Calculated properties

monoclinic LaTaO4 (P21/c), (001) slab, 11.4-Å-thick slab by PBEsol (remark: doubtful: it includes the strain energy of another functional's geometry) → surface energy σ 0.94 J/m2
CsAg3S2 (C2/m), (100) slab, 14.6-Å-thick slab by PBEsol → surface energy σ 0.48 J/m2
MoGe (P6/mmm), (10-10) surface, 6.2 Å film by PET-MAD-S 1.6 (machine-learned potential) → surface energy σ 2.17 J/m2
alpha-WO3 (P4/ncc), (100) slab, 8.0-Å-thick slab by PBE → surface energy σ 0.78 J/m2
LiAgF2 (Pmn21), (100) slab, 7.8-Å-thick slab by rSCAN (remark: doubtful: it includes the strain energy of another functional's geometry) → surface energy σ 0.41 J/m2
InAlPAs (Pm), (010) slab, 6.1-Å-thick slab by PBEsol → surface energy σ 0.76 J/m2
SiO2 (Pna21), (010) surface, 7.1 Å film by PBEsol → surface energy σ 2.03 J/m2 [experimental value: SiO2 (amorphous): mean surface energy 0.259 J/m² (296 K, surface in air, HF solution calorimetry)]
fluorite-type Al2Cu, (111) slab, 13.2-Å-thick slab by WC (remark: doubtful: it includes the strain energy of another functional's geometry) → surface energy σ 1.39 J/m2
zinc-blende BP, (110) slab, 20.8-Å-thick slab by PET-OMat-S (machine-learned potential) → surface energy σ 1.92 J/m2
MgBeO2 (P3m1), (11-20) slab, 4.5-Å-thick slab by LDA (remark: doubtful: it includes the strain energy of another functional's geometry) → surface energy σ 1.39 J/m2
MnZnTe2 (R3m), (11-20) slab, 4.3-Å-thick slab by PBE (remark: not the ground state; doubtful: it includes the strain energy of another functional's geometry) → surface energy σ 0.30 J/m2
SnPb2SiCGe3 (Amm2), (010) surface, 20.7 Å film by r²SCAN (remark: doubtful: it includes the strain energy of another functional's geometry) → surface energy σ 0.87 J/m2